DFT results

r2SCAN+rVV10 gives a shorted capacitor of wurtzite AlN (0001) between Pt(111) electrodes (8 cation planes thick, fcc Pt strained to fit the film, abrupt single-domain model, with 1 N removed and 1 O added for each outermost cation at its top interface, polarized toward the top interface, planes counted from the interface that the polarization points away from) (remark: not checked against measurements; an electrode reconstructed) a mean Bader charge per cation in cation plane 1 of 2.40 e, a mean Bader charge per cation in cation plane 2 of 2.40 e, a mean Bader charge per cation in cation plane 3 of 2.40 e, a mean Bader charge per cation in cation plane 4 of 2.40 e, a mean Bader charge per cation in cation plane 5 of 2.40 e and a mean Bader charge per cation in cation plane 6 of 2.40 e.

DD-PBE0 on HSE06 geometries gives Hf-site Zr paired with O-site N in monoclinic HfO₂ (charge +2, spin 1/2, on the O site with 3 Hf at a mean 2.08 Å, about C1 symmetry, nucleus: N with 1 O at 1.38 Å, 1 Zr at 2.15 Å and 1 Hf at 2.24 Å, part of the defect and with the most spin) an isotropic part of the nitrogen-14 hyperfine tensor of 32.4 MHz, a nitrogen-14 anisotropic hyperfine parameter (A∥ − a)/2 of 39.9 MHz, a CQ(¹⁴N) of -6.91 MHz and a Voronoi spin population of the atom of 0.773 electrons.